First-principles data

At the r2SCAN level, the Rh-Pt compound Rh2Pt7 in P-31m shows a DOS within ~0.4 eV of EF of 1.526 states/eV per atom. According to r2SCAN, CdHg3S2Se2 in Amm2 has an E_form of -0.35 eV per atom. At the SevenNet-l3i5 (machine-learned potential) level, neutral V_O in CaAlAsO in P63mc (32-site supercell, all Δμ = 0 relative to the elemental phases) shows a defect formation energy of 5.33 eV. According to LDA, RbMoBr6 (rubidium molybdenum bromide) in R-3m has a DOS within ~0.4 eV of EF of 0.572 states/eV per atom, a spin polarization near the Fermi level of 57.67 % and a maximum local spin moment of 0.869 μB. At the HISS level, a (001) film of HfVO4 (about 10 Å thick ({110} on the underlying tetragonal axes), with S for the outermost O) shows a maximum local spin moment of 1.593 μB. According to HSE06, the (110) face of Hf-Cu-In compound HfCu2In in Fm-3m (slab thickness = 6.7 Å) has a calculated electronic band gap of 0.00 eV. At the vdW-DF3-opt2 level, K3Ag3Sb2 (potassium silver antimonide) in R-3m shows an incompressibility of 23 GPa. According to PBEsol, Pt substituting for Ir in Sr2Ca6Ir in Fm-3m (1 in 4) has a DOS within ~0.4 eV of EF of 0.898 states/eV per atom. At the PBEsol level, Pb2Si4CGe5 in R3 shows a DOS within ~0.4 eV of EF of 0.318 states/eV per atom. According to r2SCAN, Sn_In (11-fold site) in Ca-Pd-In compound CaPdIn5 in P4/mmm (1 in every 20 substituted) has a substitution energy E_sub of 0.30 eV. According to PBEsol, neutral V_Al in Ta2AlC MAX phase in P63/mmc (simulation box of 32 atoms) has an average nearest-neighbor outward relaxation at the defect site of -0.014 Å and a maximum change in position of a host atom of 0.067 Å. At the LDA level, the (110) surface of ZrO2 in C2/m (9.0 Å film) shows an electron affinity (EA) of 3.24 eV. Measurements on ZrO2 (phase not stated) find an electron affinity of 2.07 eV.